First-principles data

Mg₂FeClBr₅ (space group No. 156), neutral missing Mg atom (VMg) (next to 6 Br), 36-site supercell, all Δμ = 0 relative to the elemental phases by PBE+rVV10L (remark: doubtful: it includes the strain energy of another functional's geometry) => formation energy 5.77 eV
Cd₂ZnS₂Se(010) surface (space group No. 44), 12.2 Å thick by PBE (remark: doubtful: it includes the strain energy of another functional's geometry) => surface energy 0.36 J/m²
ordered Hf₀.₅Zr₀.₅Si₀.₅Ge₀.₅O₄ (space group No. 119) by RPBE => calculated band gap 4.66 eV
pyrite-type PtSb2 (space group Pa-3), (001) surface, 9.8 Å film by PBE => density of states within about 0.2 eV of the Fermi level 0.366 states/eV per atom
InSb, (10-10) film, about 12 Å thick, with As for the outermost Sb by r2SCAN => calculated band gap 0.82 eV
Cd₅Hg₂SeTe₆ (space group No. 44), Sb substitutional on Te (SbTe) (site 1 of 3), 1-in-12 replacement by PBE => substitution energy 1.39 eV
Na₂PdC₂ (space group No. 164), P substitutional on C (PC), 1-in-12 replacement by SevenNet-0 (machine-learned potential) => substitution energy 1.02 eV
orthorhombic RuB₂, neutral H interstitial (Hᵢ), simulation box of 24 atoms by PBEsol => density of states within about 0.4 eV of the Fermi level 0.294 states/eV per atom
TiWAl6 (space group C2/m), Ga substituting for Al (next to 8 Al, 2 Ti and 2 W), 1 in 18 by SevenNet-0 (machine-learned potential) (remark: doubtful: it relaxed to a cell whose proportions differ from the given one's by over 8%) => substitution energy 0.18 eV
ordered SnS₁.₅Se₀.₅ (space group No. 44) by PW91 (remark: doubtful: it includes the strain energy of another functional's geometry) => formation energy -0.38 eV per atom
4H-SiC(101̄0) surface, H-passivated thin film, t = 5.3 Å by LDA => calculated band gap 3.11 eV [lab value: bulk SiC (4H, P63mc): band gap = 3.26 eV (indirect)]
ordered InP₀.₅Sb₀.₅ (space group No. 160), neutral missing In atom (VIn) (next to 1 P and 3 Sb), simulation box of 32 atoms by r2SCAN+rVV10 (remark: doubtful: the moment doesn't fit the electron count, so bands are partly filled on this k-mesh) => net spin moment of the cell 0.704 μB, largest spin moment on one atom 0.112 μB
CrCl₃, two-dimensional (2D) nanosheet by WC => largest spin moment on one atom 2.715 μB
ordered PdGe₀.₅Si₀.₅(100) surface (space group No. 51), 9.8 Å thick by PBE => mean distance to the nearest neighbour 2.491 Å, distance between the film's outermost nuclei 7.730 Å, shortest distance between two atoms 2.404 Å
TaMoCN(112̄0) surface (space group No. 156), 4.4 Å thick by PBE => work function 4.05 eV
RuIrSi₂, (110) slab, around 15 angstroms thick, outermost ruthenium swapped out for cobalt by rev-vdW-DF2 => calculated band gap 0.00 eV
KHg₂(110) surface (space group No. 74), 8.6 Å thick by LDA => work function 3.11 eV
Li₃NbS₄ (space group No. 215) by PET-MAD-S 1.6+D3(BJ) (machine-learned potential) => formation energy -1.33 eV per atom
ordered Ga₀.₈Al₀.₂P₀.₈As₀.₂ (space group No. 8), neutral missing Ga atom (VGa) (site 3 of 4), simulation box of 30 atoms by r2SCAN => calculated widest gap near the Fermi level 1.736 eV, calculated gap between filled and empty levels 0.000 eV
Ta (space group Im-3m), (110) surface, 13.9 Å film by LDA => density of states within about 0.2 eV of the Fermi level 1.322 states/eV per atom
hcp Ni (space group P63/mmc), Cu substituting for Ni, 4.17% Cu by PBEsol => density of states within about 0.4 eV of the Fermi level 1.610 states/eV per atom, spin polarisation near the Fermi level -67.68 %, net spin moment of the cell 14.41 μB, largest spin moment on one atom 0.678 μB
LiNbS₃ (space group No. 148) by SevenNet-l3i5 (machine-learned potential) => volume 20.2 Å³ per atom
CaNi₂P₂ (space group No. 139) by r2SCAN => density of states within about 0.2 eV of the Fermi level 0.410 states/eV per atom
MoN (space group No. 194) by PBE => density of states within about 0.4 eV of the Fermi level 0.445 states/eV per atom